Simulation summary

Formula	Symmetry	System	Method	Remark	Result
perfect face-centred cubic Cu	-	pulled normal to (55-1) at 0 K with the lateral lattice held and no shear, in its smallest cell, which allows no slip	r²SCAN	-	average lateral stress at the peak of the normal stress, tension taken as positive 15.5 GPa
TiC	Fm-3m	Na on Ti's site	PBEsol on r2SCAN geometries	not checked against measurements	heat of solution of sodium (references: bulk Na and bulk Ti) 8.06 eV
Ge4SeS3	P-1	Cd on Ge's site, an ordered alloy, on the 2i site with 3 S neighbours at a mean 2.44 Å	DD-RSH-CAM	-	dNN(Cd–S) at q = 0 2.58 Å; Cd off-site displacement, q = 0 0.33 Å; dNN(Cd–S) at q = -2 2.65 Å; Cd off-site displacement, q = -2 0.33 Å
amorphous In-Zn oxide (In:Zn = 5:1)	-	In atom (bonded to 5 O; 2.83 Å from the defect) at an O vacancy holding one H (charge +1; as H on metal; the missing O was bonded to 3 In; nearest metals In at 1.9 Å, In at 2.0 Å, In at 2.1 Å, Zn at 3.5 Å and In at 3.5 Å)	r²SCAN	not checked against measurements; a learned potential made the glass; without the cell's charged background, about 0.2 eV higher per unit of positive charge; with the core hole its sign may differ	initial-state In 1s binding energy relative to the average for indium in the defect-free film 0.23 eV; initial-state indium 1s core-electron binding energy minus that of the same atom without the defect -0.03 eV
reaction Al(N(CH3)2)3* → Al(N(CH3)2)2* + N(CH3)2* on Al-terminated D023-ZrAl3(110)	-	-	harmonic transition-state theory on RPBE//rev-vdW-DF2	-	log10 of the forward rate constant in s⁻¹ at 200 °C 6.0; log10 of the forward rate constant in s⁻¹ at 300 °C 7.1; log10 of the forward rate constant in s⁻¹ at 400 °C 7.9; 300 °C reverse rate constant per site at unit coverages, log10(k/s⁻¹) -0.9; log10 of the probability of reaction per surface impingement from the gas at 300 °C -3.0
bare W(110)	-	ordered monolayer of the phosphonic acid C11H26NO3P (R-PO(OH)2 → RPO3H* + ½ H2, R = 11-aminoundecyl), 3.54 molecules per nm², 1 per cell	rev-vdW-DF2	this kind of calculation missed its lab check	d_SAM (top uncoated-surface atom to top adsorbate atom, excl. H) 12.4 Å
C dangling-bond centre (C adatom over second-layer C, three Si neighbours) near the SiO2 interface of polar-face 4H-SiC	-	0.5 Å into the amorphous SiO2 from interface 1, the Si face, (0001), of 4H-SiC against SiO2, total charge 0, reaction: C• + H2 → C-H + H	RPBE	one path at one site in one model; the same calculation in HSE06 missed its lab check	ΔE_rxn (separated reactants → separated products) 0.13 eV
α-cristobalite SiO2(101) with 4.9 single silanols per nm²	-	Si atom (in C2H7O3Si; bonded to O and 2 C, and to O of the surface) of the adsorbed product of the step O-SiHMe2* + O3 → O-SiMe2(OOOH)* (earlier: SiH2Me2 binds at O-H and loses H as H2), coverage 0.61 per nm²	r2SCAN+rVV10	the product may have lower forms	bond length d(Si-O) 1.68 Å; bond length d(Si-C) 1.84 Å; Si(adsorbate)-O(surface) bond distance 1.65 Å; height along the surface normal, measured from the adsorbate-free slab's topmost heavy atom 1.3 Å
CuInP2S6-type monolayer of CuSbP2Se6	-	in a form that is antipolar, with alternate rows of cells reversed, on the polar form's lattice	GGA-PBEsol	not checked against measurements	total-energy difference E_tot − E_tot(polar) -102.30 meV per 10-atom cell
the reaction AlH3(N(CH3)3)* → AlH2(N(CH3)3)* + H* on Al/Co-terminated CoAl(110) precovered with 3.3 CH2CHCH2 per nm²	-	0.91 nm² cell	harmonic transition-state theory on rev-vdW-DF2	this method missed its lab check on clean surfaces' barriers; may be too fast, as any rise to the separated fragments isn't counted	log10 of the forward rate constant in s⁻¹ at 200 °C 10.7; log10 of the forward rate constant in s⁻¹ at 300 °C 11.2; log10 of the forward rate constant in s⁻¹ at 400 °C 11.5; log10 of the reactive sticking probability at 300 °C, assuming no blocking by the layer 0.0
amorphous-phase Ga2O3	-	O atom (bonded to 2 Ga; to 3 Ga without the defect; 1.52 Å from the defect) at interstitial H (charge +1; as a hydroxyl; nearest metals Ga at 2.3 Å, Ga at 2.3 Å, Ga at 2.5 Å, Ga at 2.5 Å and Ga at 3.1 Å)	r²SCAN	such values missed their lab check; a learned potential made the glass	¹⁷O quadrupolar coupling constant C_Q -5.38 MHz; η (EFG) 0.29
amorphous oxide of Ga and Zn in the atomic ratio 1:1	-	O atom (bonded to 2 Ga and 1 Zn; 2.32 Å from the defect) at an O vacancy holding one H (charge -1; as H on metal; the missing O was bonded to 1 Ga and 3 Zn; nearest metals Zn at 1.7 Å, Ga at 1.7 Å, Zn at 1.8 Å, Zn at 2.1 Å and Zn at 3.7 Å)	LAK on r2SCAN geometries	such values missed their lab check; a learned potential made the glass; it may ionize in a larger cell; metals trap two of the electrons	¹⁷O quadrupolar coupling constant C_Q 5.02 MHz
monoclinic HfO2	P21/c	Si on Hf's site next to W on Hf's site, charge +1, spin 1/2, about C1 symmetry, nucleus: W with 7 O at 1.91 to 2.22 Å, part of the defect and with the most spin	PBEsol on HSE06 geometries	transition-metal guests' couplings missed their lab check; the orbital term is left out, and may be large; the isotropic part lacks core polarization	dipolar hyperfine constant T(¹⁸³W) (A∥ = A_iso + 2T) -33.0 MHz
bare Ta(110) slab	-	Cl atom (in Cl4Ta; bonded to Ta, and to Ta of the surface; one of 2 alike) of the adsorbed product of the step TaCl5 → TaCl4* + Cl*, coverage 0.81 per nm²	PBEsol ΔSCF on r2SCAN+rVV10 geometries	not checked against measurements; the product may have lower forms	ΔEB(Cl 2p3/2) + Φ(adsorbate-free surface), relative to the average over 5 Cl bonded to Ta in gaseous TaCl5 -1.85 eV
cleavage of one Al–N(CH3)2 bond in adsorbed Al(N(CH3)2)3 to give Al(N(CH3)2)2* + N(CH3)2* on the mixed-terminated (Al/Sc) Al3Sc(111) slab precovered by 5.4 I atoms per nm²	-	2.03 nm² cell	RPBE//rev-vdW-DF2	it binds differently on the clean surface	ΔETS relative to the clean surface (gas-phase reference for both) 1.70 eV
wurtzite GaN	P63mc	Ca on Ga's site next to Mn on Ga's site, charge 0, spin 3/2, about Cs symmetry, nucleus: Ga with 4 N at 1.93 to 1.95 Å, 3.23 Å from the atom with the most spin, mean of 2 alike	DD-PBE0 on HSE06 geometries	the sign means little, as η is near 1	⁶⁹Ga nuclear quadrupole coupling eQV_zz/h 4.27 MHz
ML ZrS2/ML Ga2Se3 vdW heterostructure (Ga2Se3 in the polar α-In2Se3 phase)	-	1×1 on 1×1 cells, the polar layer strained to fit, the polar layer's dipole away from ZrS2, which lies on its sixfold side	rev-vdW-DF2	not checked against measurements	ΔV (vacuum above minus vacuum below) -1.234 V
amorphous InGaZnO4 surface with 6.9 OH groups per square nanometer	-	reaction OH* + MeOH → OMe* + H2O (surface group's replacement), 1.16 nm² cell	HSE06-D3(BJ)//r2SCAN+rVV10	not checked against measurements; one patch of a glass that a learned potential made; the barrier may be largely the molecule's release from another site	activation energy from the adsorbed state 0.77 eV; transition-state energy relative to the separated reactants -0.12 eV; activation barrier for the reverse reaction, starting from the adsorbed products 0.47 eV; largest energy rise from any state to any later state along the reaction coordinate, including product desorption 0.92 eV
4H-silicon carbide	-	Li_C defect, 4H polytype, quasi-cubic (k) C site, charge +1, Li relaxed off the site, like an interstitial beside a vacancy, no free-carrier scattering, 1e20 defects/cm³	PBEsol (partly with r2SCAN force constants) + T-matrix and Boltzmann transport	the same calculation in r2SCAN missed its lab check on dopants that give free carriers; the defect's scattering is probably a little low; from a small supercell, whose images affect the defect strongly; sensitive to a small gap between the defect's levels	κL (⊥ c, 300 K) 129 W m⁻¹ K⁻¹; c-axis lattice thermal conductivity κL at 300 K 121 W m⁻¹ K⁻¹
amorphous In-Ga-Zn-O (In:Ga:Zn = 2:1:3)	-	O atom (bonded to 2 In and 2 Zn; 3.21 Å from the defect) at an O vacancy holding one H (charge -1; as H on metal; the missing O was bonded to 1 In and 3 Zn; nearest metals Zn at 2.0 Å, Zn at 2.2 Å, In at 2.2 Å, Zn at 2.4 Å and Zn at 3.2 Å)	r²SCAN	not checked against measurements; a learned potential made the glass; it may ionize in a larger cell; metals trap two of the electrons, and in HSE06 such forms are almost never as stable as charge +1; without the cell's charged background, about 0.2 eV higher per unit of positive charge; with the core hole its sign may differ	initial-state O 1s binding energy relative to the average for oxygen in the defect-free film 0.45 eV; initial-state oxygen 1s core-electron binding energy minus that of the same atom without the defect 0.09 eV
α-Al2O3	R-3c	Pb on Al's site, charge 0, spin 1/2, about C3 symmetry, nucleus: O with 3 Al at 1.81 to 1.94 Å and 1 Pb at 2.10 Å, 2.1 Å from the atom with the most spin, mean of 3 alike	DD-PBE0 on HSE06 geometries	-	isotropic hyperfine parameter a for ¹⁷O -97.7 MHz; ¹⁷O anisotropic hfi parameter (A∥ − a)/2 -28.0 MHz; e²qQ/h for ¹⁷O 1.98 MHz; integrated spin magnetization in the atom's Voronoi volume 0.155 electrons
fluorinated monoclinic HfO2(-111), with 18.3 F per nm²	-	reaction Hf(NMe2)4* → Hf vacancy + Hf(NMe2)4(g) at a top Hf atom (originally bonded to 6 F; already out on the surface, 6.3 Å from its lattice site), in a rebuilt form of the surface, 1.31 nm² cell	r2SCAN+rVV10	not checked against measurements; includes a rearrangement of the surface; the surface has many rebuilt forms, and lower ones may exist; the surface is metastable, as it has a lower form	energy required for desorption of the etch product 3.43 eV
Pt(CH3)2(CO)2 adsorbed on Si-terminated PtSi(011) (axes b < a < c) with 5.7 Cl per nm² adsorbed beforehand	-	1.58 nm² cell	RPBE//rev-vdW-DF2	the same calculation in rev-vdW-DF2 missed its lab check on clean surfaces; the surface itself rearranges; it may split as it lands; it binds differently on the clean surface	coverage-induced change in adsorption energy from the clean surface (positive if weaker) 0.42 eV
Ni(CH2CHCH2)Cp adsorbed on Ni-terminated δ-Ni2Si(100) (axes b < a < c) precovered with 5.7 CH3 per nm²	-	1.05 nm² cell	rev-vdW-DF2	this method missed its lab check on clean surfaces; it binds differently on the clean surface	coverage-induced change in adsorption energy from the clean surface (positive if weaker) 2.61 eV